RbKAuP (Ama2) | PET-OMat-S (machine-learned potential) | highest zone-centre vibration of the computed cell 291.0 cm⁻¹
orthorhombic Ta$_{2}$NiRh (Pmm2, #25), SL with (m, n) = (1, 1) | MACE-MPA-0 (machine-learned potential) | highest zone-centre vibration of the computed cell 176.2 cm⁻¹
Cs3Rb3TeSe5 (P31m), 1 + 1 superlattice | PET-OMat-S+D3(BJ) (machine-learned potential) | highest zone-centre vibration of the computed cell 238.9 cm⁻¹
orthorhombic Nb$_{3}$Si (Pmmn, #59) | PET-MAD-S 1.6 (machine-learned potential) | highest zone-centre vibration of the computed cell 322.4 cm⁻¹
tetragonal U$_{2}$SOTe$_{2}$ (P$\bar{4}$m2, #115), SL with (m, n) = (1, 1) | SevenNet-l3i5 (machine-learned potential) | highest zone-centre vibration of the computed cell 403.6 cm⁻¹
orthorhombic YS$_{2}$ (Immm, #71) | MACE-MPA-0 (machine-learned potential) | highest zone-centre vibration of the computed cell 457.2 cm⁻¹
orthorhombic ordered SnSbO$_{2}$I$_{0.5}$Cl$_{0.5}$ (Amm2, #38) | MACE-MPA-0 (machine-learned potential) | highest zone-centre vibration of the computed cell 515.1 cm⁻¹
monoclinic Na$_{2}$NbCl$_{2}$Br$_{4}$ (C2/m, #12) | SevenNet-0 (machine-learned potential) | highest zone-centre vibration of the computed cell 295.9 cm⁻¹